{"compound": "trigonal Be2Co2B", "space_group": "P-3m1", "method": "GGA-PBEsol", "compression modulus [GPa]": 186}
{"compound": "tetragonal SnGa2CdP4", "space_group": "I-42m", "method": "HSE", "calculated Eg^dir [eV]": 1.70}
{"compound": "rhombohedral WSeS", "space_group": "R3m", "method": "HSE06+D3", "magnetic moment per atom [Bohr magnetons per atom]": 0.0}
{"compound": "orthorhombic BiGa4Sb3", "space_group": "Pmn21", "method": "r²SCAN", "magnetic moment per atom [Bohr magnetons per atom]": 0.0}
{"compound": "tetragonal Mn5Li3Te8", "space_group": "P-4m2", "method": "r²SCAN", "compression modulus [GPa]": 29}
{"compound": "monoclinic NbAgO3", "space_group": "C2/m", "method": "r²SCAN", "compression modulus [GPa]": 66}
{"compound": "rhombohedral Bi2SmCa", "space_group": "R-3m", "method": "GGA-PBEsol", "remark": "4f moments left out", "magnetic moment per atom [Bohr magnetons per atom]": 0.0}
{"compound": "GeSiBr", "space_group": "P-3m1", "system": "(0001) surface", "method": "r2SCAN+rVV10", "E_surf [J m⁻²]": 0.1}